Formula	Space group	System	Theory	Remark	Result
orthorhombic Re2Mo2O13	Cmc2_1, #36	-	r2SCAN+U+rVV10	-	shear modulus 35 GPa; Young modulus 81 GPa
tetragonal FeCaO4	I4_1/amd, #141	-	r2SCAN+U	-	bulk modulus B 76 GPa
Pd2Cu2Zn	R3m	-	HSE06+D3	-	atomic volume 12.7 Å³ per atom
monoclinic Ga2NH2F5	C2, #5	(20-1) facet	r2SCAN	may be polar	surface energy 1.23 J/m2
Heusler SnPd2Sc	Fm-3m, #225	-	r2SCAN	-	bulk modulus B 137 GPa
cubic MnV	Pm-3m, #221	-	r2SCAN	-	mean E_vac for a set of vacancies 2.87 eV
cubic Sr3GeO5	Pa-3, #205	-	r2SCAN+rVV10	-	formation energy per atom -2.83 eV per atom
cubic HfLa26BaAs26	Pm-3m, #221	-	r2SCAN+rVV10	-	mass per unit volume 7.02 g cm⁻³; decomposition energy (negative if stable) 379 meV per atom; cohesive energy (E_coh) 5.06 eV per atom; D(EF) 0.42 per eV per atom